At the r2SCAN level, Sr2PdWO6 (space group P2_1/c) shows a theoretical direct gap E_g^dir of 1.42 eV. At the r²SCAN+U level, NiVO3 (space group P-1) shows a theoretical direct gap E_g^dir of 1.31 eV.